r²SCAN+rVV10 run on ScVAs2Cl2 (space group Pm), ultrathin sheet, 1L nanosheet (remark: doubtful) finished: workfunction = 5.24 eV
PBE run on NaCl-type HfC, (110) facet, 8.2-Å-thick slab finished: workfunction = 3.76 eV; vs experimental value: HfC (Fm-3m): work function 3.3 eV (approximate value)
PBE run on CrB-type NiB, (001) facet, 7.4-Å-thick slab finished: workfunction = 5.10 eV
PBEsol run on NaZnSb (space group P4/nmm), (100) facet, 11.0-Å-thick slab finished: workfunction = 3.58 eV
r2SCAN run on V2HfTa2C5 (space group Immm), (010) surface, 6.6 Å film finished: workfunction = 3.49 eV
revPBE run on TiWC2 (space group R-3m), (11-20) facet, 6.0-Å-thick slab finished: workfunction = 4.05 eV
LDA run on SnCuO2 (space group P4mm), sheet, 1 layer (remark: doubtful) finished: workfunction = 5.31 eV
PBE run on HfTiSi2 (space group Pmc21), (010) surface, 15.3 Å film finished: workfunction = 3.63 eV
LDA run on L11 CoPt, (11-20) facet, 9.3-Å-thick slab finished: workfunction = 4.92 eV
revPBE run on W3Ge2Si4, (100) film, about 12 Å thick ({112} on the underlying tetragonal axes), with Ta for the outermost Si finished: workfunction = 3.44 eV
PBEsol run on TiGeSi (space group C2/c), (001) facet, 8.7-Å-thick slab finished: workfunction = 3.91 eV
PBEsol run on ordered Hf0.5Zr0.5TiN (space group Cmmm), (100) facet, 10.4-Å-thick slab finished: workfunction = 3.63 eV
WC run on ordered Ga0.5Al0.5Sb (space group Cm), (010) facet, 5.6-Å-thick slab finished: workfunction = 4.34 eV
optB88-vdW run on ScAuGe (space group F-43m), (110) facet, 8.9-Å-thick slab finished: workfunction = 3.95 eV
r2SCAN run on HfZrTiN3 (space group Imm2), (010) facet, 8.9-Å-thick slab finished: workfunction = 2.15 eV
PBE run on Zr2Ga (space group I4/mcm), (101) facet, 10.5-Å-thick slab finished: workfunction = 3.60 eV